DFT-r2SCAN run on HfZr5GaBi2 (Amm2, no. 38) finished: average volume per atom = 22.7 Å^3/atom
DFT-HSE06 run on ZrSnO4 (C2/c, no. 15) finished: average volume per atom = 11.4 Å^3/atom
SevenNet-0 (machine-learned potential) run on Fe6Ga4Si3Ge5 (Amm2, no. 38) finished: average volume per atom = 13.5 Å^3/atom
DFT-HSE06 run on Ba2Zn6In (P-3m1) finished: average volume per atom = 23.9 Å^3/atom
PET-OMat-S (machine-learned potential) run on Cs2SrSn2S4 (C2/m, no. 12) finished: average volume per atom = 33.6 Å^3/atom
DFT-PBEsol run on B19 MoRh (Pmma) finished: average volume per atom = 14.2 Å^3/atom
DFT-r2SCAN run on Ac4Cd4AsP3O4 (I4mm, no. 107) finished: average volume per atom = 21.5 Å^3/atom
DFT-PBEsol run on BaAg2SnS2Se2 (C2, no. 5) finished: average volume per atom = 25.7 Å^3/atom
DFT-r2SCAN run on NaScS2 (R-3m, no. 166) finished: average volume per atom = 20.1 Å^3/atom
DFT-r2SCAN run on K6AsBi (P-6m2, no. 187) finished: average volume per atom = 41.3 Å^3/atom
WC run on Sr2FeRuO6 (Fm-3m) finished: average volume per atom = 11.8 Å^3/atom
DFT-PBEsol run on MgBeSi2As3P (P1, no. 1) finished: average volume per atom = 20.5 Å^3/atom